ordered W0.25Mo0.75S0.5Se1.5 (#8), -3% biaxial strain parallel to (100) by r2SCAN+D3(BJ) => lattice constant a 26.71 Å, lattice constant b 3.168 Å, lattice constant c 5.485 Å, density 7.370 g/cm³, mean distance to the nearest neighbour 2.445 Å, shortest distance from S to its first shell of neighbours 2.381 Å
TiTaAl6 (P4/mmm) by DFT-PBE => lattice constant a 3.848 Å, lattice constant c 8.611 Å, density 5.089 g/cm³, mean distance to the nearest neighbour 2.721 Å
MoReS2Te2 (Imm2) by DFT (r2SCAN) => lattice constant a 7.014 Å, lattice constant b 7.348 Å, lattice constant c 10.33 Å, density 7.506 g/cm³, mean distance to the nearest neighbour 2.493 Å, shortest distance from Re to its first shell of neighbours 2.342 Å
Au2Ge2Te5 (#164) by DFT-PBE => lattice constant a 4.213 Å, lattice constant c 15.28 Å, density 8.320 g/cm³, mean distance to the nearest neighbour 2.916 Å
HfVO4 (Pc), -1% biaxial strain in the (001) plane by DFT-PBEsol => lattice constant a 4.841 Å, lattice constant b 4.803 Å, lattice constant c 5.335 Å, density 7.905 g/cm³, mean distance to the nearest neighbour 1.888 Å, shortest distance from V to its first shell of neighbours 1.808 Å
Nb2O5 (#139) by DFT-PBE => lattice constant a 5.253 Å, lattice constant c 9.620 Å, density 3.326 g/cm³, mean distance to the nearest neighbour 1.911 Å, shortest distance from Nb to another atom 1.889 Å; vs expt.: Nb2O5 (phase not stated): density = 4.47 g/cm³
ordered Ge0.5Si0.5C (#187) by PBE+D3(BJ) => lattice constant a 3.175 Å, lattice constant c 6.835 Å, density 3.471 g/cm³, mean distance to the nearest neighbour 1.833 Å, shortest distance from C to its first shell of neighbours 1.833 Å, longest distance from C to its first shell of neighbours 1.833 Å
AgCu5Sn2 (#25) by DFT (r2SCAN) => lattice constant a 4.329 Å, density 9.228 g/cm³, mean distance to the nearest neighbour 2.645 Å